Crystal, Space group, Case, Method, Remark, Result
interstitial C at the Si-terminated NiSi2(111)–Ta-terminated WC-type TaN(0001) coincidence boundary, -, "area per solute 0.88 nm², supercell with 7:12 surface cells, rotation angle 10.9°, in-plane strains in TaN of -1% and -1%", DFT (r2SCAN), "this method missed its lab check; an idealized interface, with no sites tried inside the TaN; the host has moments that may be an artifact; the conductor would break within itself first", "Rice-Wang change in work of separation per solute atom, solute on the TaN fracture surface (negative if embrittling) -1.11 eV; ΔW_sep/A, solute on the TaN fracture surface -0.20 J/m2"
gas-phase ion-pair formation e⁻ + SiH3(NEtMe) → SiH3⁻ + NEtMe⁺ (rearranged) + e⁻, -, -, PBE0-D3(BJ)//ωB97X-D3(BJ), not checked against measurements, thermochemical threshold Eth(0 K) 7.53 eV
the aqueous cleavage of the Si-O bond of Si(OH)F2-OH by water, -, "3 further explicit waters, in pure water, associative path", ωB97M-V/SMD//B3LYP-D4, this method missed its lab check; a lower path may exist, gas-phase electronic term ΔE‡_gas of the Gibbs energy of activation at 25 °C 78.5 kJ/mol; continuum solvation term of the activation Gibbs energy ΔG‡ at 25 °C -57.3 kJ/mol; ZPE part of the Gibbs barrier (25 °C) 4.3 kJ/mol; thermal enthalpy term in the activation free energy at 25 °C -2.3 kJ/mol; -TΔS term in the Gibbs free energy barrier at 25 °C 45.5 kJ/mol
HfO2, "P21/c, #14", "baddeleyite, a < b < c, β = 100°, uniaxial tensile stress along [010]", DFT-PBEsol, -, true tensile stress at 1% strain 2.79 GPa; true tensile stress at 2.5% strain 7.14 GPa; true tensile stress at 5% strain 14.5 GPa; true tensile stress at 7.5% strain 21.3 GPa; true tensile stress at 8.8% strain 24.2 GPa; true tensile stress at 10% strain 26.6 GPa
a-InGaZnO4 at a low density of 5.24 g/cm³, -, "Zn atom (bonded to 4 O; 3.19 Å from the defect) at interstitial H (charge -1; as H on metal; nearest metals In at 1.8 Å, In at 2.8 Å, Ga at 3.0 Å, Zn at 3.2 Å and In at 3.3 Å)", LAK on r2SCAN geometries, such values missed their lab check; a learned potential made the glass; usually not the lowest form at this charge; includes a lasting rearrangement of the glass, ⁶⁷Zn quadrupolar coupling constant C_Q 31.2 MHz
individual Pt atom on an uncovered InP(110) substrate, -, -, r2SCAN+rVV10, -, adatom–P bond length (shortest) at the lowest-barrier diffusion transition state 2.34 Å; vertical distance above the clean surface's outermost atom at the saddle of the minimum-barrier hop 0.26 Å; net Bader charge at the saddle point of the lowest-energy hopping path -0.47 e; absolute Hirshfeld spin moment of the adatom at the saddle point of the easiest hop 0.00 μ_B
the gas-phase dissociative electron attachment e⁻ + SF2Cl → SFCl + F⁻, -, -, CCSD(T)//ωB97X-D3(BJ), not checked against measurements, thermochemical threshold Eth(0 K) -1.34 eV
clean C54-TiSi2(001), -, "surface Ti atom (bonded to 2 H and 8 Si, and to B of the adsorbate; level with the adsorbate-free surface's top heavy atom) beside intact adsorbed B2H6, adsorbed at a surface density of 0.64 × 10¹⁴ per cm²", RPBE ΔSCF on r2SCAN+rVV10 geometries, "its lab check passed, but had no case like this; the thin slab distorts; the surface is metastable, as it has a lower form; its calibration, in a metal, may not carry over; at best metastable, as a reacted form is lower", "Ti 2p3/2 BE (vs. EF, one-point calibration to experiment) 453.83 eV"
Fd-3m Ge with [Pb_Ge] = 1.4×10²¹ cm⁻³ (3.12% of lattice sites), -, "non-SOC calculation, ordered array of neutral impurities, host at its undoped r2SCAN lattice constants, conduction band edge defined at L", DFT (r2SCAN), not checked against measurements, "conduction band velocity renormalization v/v_undoped at the nominal Fermi level for one electron per dopant (corrected for Brillouin-zone folding) 1.01; Bloch spectral weight of the unfolded CB where EF would lie if each dopant donated one electron 96 %; relative Pb weight in conduction-band states at the one-electron-per-dopant filling level 3.2 %; projection of the pristine host conduction band onto the atom the dopant replaces, at the Fermi energy assuming one electron per dopant 3.1 %"
CH2CC adsorbed on Mo(111), -, -, rev-vdW-DF2, -, nearest surface Mo distance from adsorbate C 2.13 Å; adsorbate C–C bond length 1.44 Å; intra-adsorbate C–H bond length 1.10 Å
TiC, "Fm-3m, #225", "Mn diffusion via vacancies, substitutional on the C site, paired with V_C", PBEsol on r2SCAN geometries, the same calculation in r2SCAN missed its lab check; a lower path may be missing, activation energy for diffusion with a frozen-in vacancy concentration 1.22 eV
clean m-ZrO2(-111), -, "surface Zr atom (bonded to 6 O, and to Cl of the adsorbate; 1.0 Å below the adsorbate-free surface's top heavy atom; one of 2 alike) beside intact adsorbed MoO2Cl2, adsorbed at a surface density of 0.75 × 10¹⁴ per cm²", HSE06 ΔSCF on r2SCAN+rVV10 geometries, "its lab check passed, but had no case like this; at best metastable, as a reacted form is lower; less sure for a transition metal in a compound", ΔBE(Zr 3d5/2) vs. the substrate peak 0.08 eV
"(111) facet of Y2O3 in the bixbyite structure, hydroxylated to 3.1 bridging OH per nm²", -, "S atom (in C2H5S; bonded to C, and to 3 Y of the surface) of the adsorbed product of the step OH* + EtSH → SEt* + H2O, adsorbed at a surface density of 0.52 × 10¹⁴ per cm²", PBEsol ΔSCF on r2SCAN+rVV10 geometries, not checked against measurements; the product may have lower forms, binding-energy shift ΔEb of the S 2p3/2 photoelectron peak from that of S bound to H and C in gas-phase EtSH -3.40 eV
gas-phase reaction SiCl3(CH2CH2CH3) + cyclo[OSiH2OSiH2OSiH2] → SiCl2(CH2CH2CH3)(OSiH2OSiH2OSiH2Cl), -, second reactant: a molecular model of a siloxane ring of three Si; surface modeled: silica, r2SCAN-D4//ωB97X-D3(BJ), "not checked against measurements; part of the path wasn't followed, so the barrier may be higher", "enthalpy of activation at 298 K (singlet pathway, from separated reactants) 116.6 kJ/mol"
"La- and W-codoped o-Hf0.5Zr0.5O2 (Pca2₁), La at 12.5% and W at 6.25% of the cation sublattice", -, "stress-free, one Hf13Zr13La4W2O64 SQS, monodomain, 1 = long axis, 3 = polarization direction with fluorite as the nonpolar reference", hybrid DFT (HSE06), not checked against measurements, "piezoelectric modulus d33 -3.9 pm/V; piezoelectric modulus d31 -17.4 pm/V; piezoelectric modulus d32 1.9 pm/V; piezoelectric modulus d15 -8.4 pm/V; piezoelectric modulus d24 4.2 pm/V; clamped-film piezoelectric coefficient d33,f along c -5.86 pm/V"
Ru_Mo defect 5.0 Å beneath the Si-terminated surface of tetragonal MoSi2(112), -, -, BEEF-vdW on rescaled rev-vdW-DF2 geometries, the same calculation in rev-vdW-DF2 missed its lab check on pure metals, "ΔE_sub (Ru from Ru(s), Mo to Mo(s)) 0.04 eV"
a-Si3N4 with 4.3 NH2/nm² and 4.3 NH/nm², -, "surface N atom (bonded to 2 H and Si, and to Mg of the adsorbate; 0.8 Å below the adsorbate-free surface's top heavy atom; one of 2 alike) beside intact adsorbed MgCp2, adsorbed at a surface density of 0.86 × 10¹⁴ per cm²", r2SCAN ΔSCF on r2SCAN+rVV10 geometries, "its lab check passed, but had no case like this; one small patch, and a learned potential made the glass; the surface is metastable, as it has a lower form; partly dissociated, with a bond stretched by over 18%", N 1s XPS peak position on a binding-energy scale zeroed at the adsorbate-free surface's vacuum level and calibrated with one measured line 402.62 eV; ΔBE(N 1s) vs. the substrate peak 1.60 eV; ΔBE_initial(N 1s) vs. substrate peak 0.96 eV; core-hole screening contribution to the N 1s BE shift relative to the substrate signal 0.64 eV
Cd-doped tetragonal (P42/nmc) ZrO2 with Cd on 6.25% of cation sites and compensating vacancies on 3.12% of O sites, -, "fully relaxed, single Zr30Cd2O62 SQS", r2SCAN+rVV10, -, effective coordination of Cd atoms 6.4; mean bond length around Cd 2.321 Å; effective coordination of Zr atoms 6.7; mean bond length around Zr 2.152 Å; effective coordination of O atoms 3.4; mean bond length around O 2.157 Å
gaseous Rh(cod), -, "name: (1,5-cyclooctadiene)rhodium", ωB97X-D3(BJ), -, distance from the Rh centre to the nearest ligand C atom 2.114 Å; maximum Rh–C distance (central atom to ligand) 2.123 Å
the reaction Cu(acac)2* → Cu(CH3C(O)CHC(CH2)O)(acac)* + H* on Al-terminated θ-CuAl2(001) precovered with 21.9 Cu per nm², -, "1.83 nm² cell, acac: acetylacetonate", r2SCAN+rVV10//rev-vdW-DF2, "the same calculation in rev-vdW-DF2 missed its lab check on clean surfaces' barriers; counts from the reactant's rearranged layer; the top may be too high, as its layer is in a higher form than the reactant's; the layer is metastable; the clean surface was searched harder than the layer; it binds differently on the clean surface", "TS energy shift, covered minus clean surface, gas-referenced -0.06 eV"
gas-phase reaction B(vinyl)Cl2 → BHCl2 + C2H2, -, -, transition-state theory on CCSD(T)//PBE0-D3(BJ), not checked against measurements, log10 of the HPL rate constant k∞ in s⁻¹ at 200 °C -15.2; log10 of the HPL rate constant k∞ in s⁻¹ at 300 °C -10.2; log10 of the HPL rate constant k∞ in s⁻¹ at 400 °C -6.7
substitution equilibrium [Ge(OH)6]²⁻ + C4H6O6 ⇄ [Ge(C4H3O6)(OH)3]²⁻ + 3 H2O in aqueous medium, -, "ligand, in any protonation state: L-tartrate", LC-ωPBE-D3(BJ)/SMD//B3LYP-D4 with no outer waters, "not checked against measurements, and ωB97M-V/SMD's mean absolute error on binding constants is 8.1 log units", log Keq at 25 °C 30.9
gaseous ZnFI⁻, -, "doublet, anion of: fluoroiodozinc", ωB97X-D3(BJ), -, zero-point energy 0.048 eV
H loss from SiH2CH3* to give SiHCH3* and H* on the Si-terminated (210) facet of TiSi (axis convention b < c < a), -, -, RPBE//rev-vdW-DF2, not checked against measurements, reaction energy with each species adsorbed separately 0.17 eV
gas-phase ion-pair formation e⁻ + AlMe2(OMe) → AlMe(OMe)⁺ + CH3⁻ + e⁻, -, -, r2SCAN-D4//ωB97X-D3(BJ), not checked against measurements, thermochemical threshold Eth(0 K) 9.90 eV
amorphous SiO2 surface bearing 4.1 OH groups per nm², -, "reaction O-[C3H9Si]* + MoOF4 → O-MoOF3* + [C3H9Si]F at a full inhibitor layer of (dimethylamino)trimethylsilane (bound by SiMe3(NMe2) + H* → SiC3H9* + C2H7N; 2.8 per nm²), surface cell area 1.45 nm²", optB88-vdW//r2SCAN+rVV10, not checked against measurements; one patch of a glass that a learned potential made; the slab has a lower form, "reaction energy to the adsorbed products, relative to the separated reactants -0.86 eV"
gaseous CHF2I, -, name: difluoroiodomethane, B2GP-PLYP-D3(BJ)//ωB97X-D3(BJ), not checked against measurements; an electronic state is unsure, E(neutral) − E(anion) at the optimised anion geometry (weakly bound fragments) 3.36 eV
S at the coincidence interface of Ir(111) with N-terminated TiN(111), -, "one solute atom per 1.02 nm², matched at 16:13 surface cells, rotated by 13.9°, TiN strained by 0.8% and 0.8%", RPBE, "the same calculation in r2SCAN missed its lab check; an idealized interface, with no sites tried inside the TiN", "Rice-Wang ΔW_sep per solute, solute retained on the cleaved Ir surface (< 0 embrittling) -2.42 eV"
ZrP, "Fm-3m, #225", -, PBEsol + Boltzmann transport with electron-phonon scattering, the same calculation in r2SCAN missed its lab check, "ρph(295 K) 22.9 μΩ-cm; carrier mean free path of the electrons at 295 K, as the ρλ product over the electron-phonon resistivity 4.12 nm"
the gas-phase dissociative ionization e⁻ + MoCpCl(CO)3 → MoCp(CO)3 + Cl⁺ + 2 e⁻, -, -, ωB97M-V//ωB97X-D3(BJ), not checked against measurements, thermochemical threshold Eth(0 K) 16.17 eV
"Ge(100)-p(2×2) (clean, buckled dimers)", -, "C atom (in C2H6N; bonded to 3 H and N; one of 2 alike) of the adsorbed product of the step Hf(NMe2)4 → Hf(NMe2)3* + NMe2*, adsorbed at a surface density of 0.78 × 10¹⁴ per cm²", HSE06 ΔSCF on r2SCAN+rVV10 geometries, not checked against measurements; the product may have lower forms, C 1s binding energy shift relative to C bonded to 3 H and one N in gas-phase TDMAH -1.02 eV
amorphous oxide with a metal composition of In:Ga:Zn = 1:1:2, -, "H atom (neighbours Zn at 1.68 Å (which has 4 O), In at 2.05 Å (5 O); nearest O at 2.50 and 2.56 Å) at interstitial H (charge -1; as H on metal; nearest metals Zn at 1.7 Å, In at 2.1 Å, Zn at 2.3 Å, Ga at 2.6 Å and In at 3.2 Å)", DFT (r2SCAN), "such values missed their lab check, which had only other elements; a learned potential made the glass; usually not the lowest form at this charge", ²H quadrupole coupling constant C_Q 0.053 MHz; ηQ 0.10